Computed values

Formula & System & Method & Remark & Result \\
\hline
rearranged form of amorphous SiO2 with F & one impact of a neutral 50 eV Ar atom, incident at 30° from the normal, on a line that passes 1.24 Å from O 2.6 Å below the top and 1.90 Å from Si 4.0 Å below the top, slab at 0 K, depths below the host's highest atom, negative above it & r2SCAN molecular dynamics & one trajectory, not a mean; a learned potential made the glass & E$_{kin}$ of the slab at 160 fs 9.54 eV \\
bare MgO(100) & one impact of a neutral 25 eV H atom, incident along the normal, aimed at a point 0.1 Å from the highest Mg atom, on a line that passes 0.10 Å from Mg at the top and 0.09 Å from O 2.1 Å below the top, slab at 0 K, depths below the host's highest atom, negative above it & r2SCAN molecular dynamics & the pseudopotentials make the closest collision's repulsion too high; one trajectory, not a mean & E$_{kin}$ of the slab at 0.1 fs 0.00 eV; E$_{kin}$ of the slab at 1 fs 0.00 eV; E$_{kin}$ of the slab at 1.9 fs 0.00 eV; E$_{kin}$ of the slab at 2.9 fs 0.00 eV; E$_{kin}$ of the slab at 3.9 fs 0.07 eV; E$_{kin}$ of the slab at 4.4 fs 0.76 eV \\
bare Mo(110) & one impact of a neutral 50 eV Ar atom, incident along the normal, on a line that passes 1.56 Å from Mo at the top and 1.68 Å from Mo at the top, slab at 0 K, depths below the host's highest atom, negative above it & r2SCAN molecular dynamics & one trajectory, not a mean & E$_{kin}$ of the slab at 27.9 fs 5.07 eV; E$_{kin}$ of the slab at 34.2 fs 11.47 eV; E$_{kin}$ of the slab at 38.5 fs 18.77 eV; E$_{kin}$ of the slab at 48.8 fs 31.43 eV; E$_{kin}$ of the slab at 75.6 fs 21.93 eV; E$_{kin}$ of the slab at 111.1 fs 12.62 eV \\
clean W(100) surface & one impact of a neutral 25 eV He atom, normal incidence, impact parameters 0.55 Å to top-layer W and 1.49 Å to W at depth 1.5 Å, slab at 0 K, depth measured from the topmost host atom, positive inward & r2SCAN molecular dynamics & one trajectory, not a mean & E$_{kin}$ of the slab at 13.1 fs 1.23 eV; E$_{kin}$ of the slab at 17.1 fs 1.23 eV; E$_{kin}$ of the slab at 22.9 fs 1.17 eV; E$_{kin}$ of the slab at 28.7 fs 1.07 eV; E$_{kin}$ of the slab at 32.5 fs 0.99 eV; E$_{kin}$ of the slab at 72.9 fs 0.34 eV \\